Simulation summary

Formula; Case; Functional; Density of states within about 0.2 eV of the Fermi energy [states/eV per atom]
SSc; (110) slab, approx. thickness 11 Å, La instead of the outermost Sc; optB88-vdW; 0.723